At the PBE level, Ga6AsN5 (No. 157) ((0001)-plane biaxial strain: -0.8%) shows a hole effective mass (harmonic mean over directions) of 0.317 m_0, an E_strain of 1.846 meV per atom and an average in-plane stress (tensile positive) of -2.625 GPa.